First-principles data

formula, system, theory, remark, result
(101)-oriented alpha-cristobalite SiO₂ with 4.9 Q3 Si-OH surface sites per nm², "band of the O-H stretch of weakly hydrogen-bonded OH bonded to Ru and Si (one mode per cell) at the reacting site after the step O-Ru(EtCp)* + N2H4 → O-Ru(NHNH2)* + EtCpH (earlier: Ru(EtCp)(dmpd) binds at O-H and loses dmpd as Hdmpd; dmpd = 2,4-dimethylpentadienyl), 1.6 nm² cell", r2SCAN+rVV10, not checked against measurements; the product may have lower forms, IR intensity per cell from the dynamic dipole normal to the surface 0.6 km/mol
Si(001)-2×1 surface without adsorbates, "band of the bend of SiH bonded to Ge and two Si (2 modes per cell) at the reacting site after the step SiH3CH3(g) → SiH2CH3* + H* (at the two atoms of one dimer (bare Si and bare Ge)), 2.4 nm² cell", rev-vdW-DF2, not checked against measurements; the product may have lower forms, IR intensity per cell from the dynamic dipole normal to the surface 0.4 km/mol
amorphous InGaZnO₄ surface with 6.9 OH groups per nm², "band of the symmetric C-H stretch of CH3 bonded to Si (the lower in wavenumber of 2 such; one mode per cell) at the reacting site after the step O-H* + O-SiMe2(NMe2)* → (O)2SiMe2* + HNMe2 (earlier: SiMe2(NMe2)2 binds at O-H and loses NMe2 as HNMe2), 1.2 nm² cell", r2SCAN+rVV10, "not checked against measurements; one small patch, and a learned potential made the glass; the product may have lower forms", IR intensity per cell from the dynamic dipole normal to the surface 1.0 km/mol
β-Si₃N₄(0001) with 6.0 NH₂/nm² and 6.0 NH/nm², "band of the antisymmetric N-H stretch of weakly hydrogen-bonded NH2 bonded to Hf and Si (one mode per cell) at the reacting site after the step N-Hf(NH2)(NEtMe)2* + NH3 → N-Hf(NH2)2(NEtMe)* + HNEtMe (earlier: Hf(NEtMe)4 binds at N-H and loses NEtMe as HNEtMe, then NH3 replaces the grafted group's NEtMe with NH2, releasing HNEtMe), 1.5 nm² cell", DFT-PBEsol, "not checked against measurements; the product may have lower forms; rough, from few k-points", "integrated IR absorption intensity per cell, summed over both in-plane polarisations 34 km/mol"
pristine m-HfO₂(1̄11) surface, "band of the umbrella of CH3 bonded to N (mixed with the antisymmetric deformation of CH3 bonded to Si; 4 modes per cell) at the reacting site after the step SiMe2(NMe2)2 → SiMe2(NMe2)* + NMe2*, 1.3 nm² cell", DFT-PBEsol, not checked against measurements; the product may have lower forms, IR intensity per cell from the dynamic dipole normal to the surface 2.0 km/mol
"Ru(0001), with a quarter layer of O in hcp hollows (2×2)", "band of the antisymmetric C-H stretch of CH3 bonded to N (the 2nd highest in wavenumber of 3 such; 2 modes per cell) at the reacting site after the step Hf(NMe2)4 → Hf(NMe2)3* + NMe2*, 1.0 nm² cell", r2SCAN+rVV10, not checked against measurements; the product may have lower forms, IR intensity per cell from the dynamic dipole normal to the surface 11 km/mol
"(2×2)-O/Ir(111), 0.25 ML in fcc hollow sites", "band of the skeletal bend at CH bonded to two C and Ir (the 2nd highest in wavenumber of 4 such; one mode per cell) at the reacting site after the step RuCp2 → Ru(C5H5)* + C5H5*, 1.0 nm² cell", rev-vdW-DF2, not checked against measurements; the product may have lower forms, IR intensity per cell from the dynamic dipole normal to the surface 0.1 km/mol
hydroxylated (0001) surface of α-Al₂O₃ at a bridging OH coverage of 15.3 nm⁻², "band of the bend of OH bonded to two Al (the highest in wavenumber of 3 such; one mode per cell) at the reacting site after the step O-SiMe3* + Al2Me6 → O-Al2Me5* + SiMe4 (earlier: SiMe3(NMe2) binds at O-H and loses NMe2 as HNMe2), 1.4 nm² cell", r2SCAN+rVV10, not checked against measurements; the product may have lower forms, IR intensity per cell from the dynamic dipole normal to the surface 5.8 km/mol
"Mo(110) with 0.5 ML O in threefold hollows, (2×1)", "band of the skeletal bend at N bonded to two C and two Mo (mixed with the symmetric Mo-N stretch of N bonded to two C and two Mo; rock of CH3 bonded to N; the higher in wavenumber of 2 such; one mode per cell) at the reacting site after the step SiMe3(NMe2) → SiMe3* + NMe2*, 1.1 nm² cell", rev-vdW-DF2, not checked against measurements; the product may have lower forms, IR intensity per cell from the dynamic dipole normal to the surface 0.2 km/mol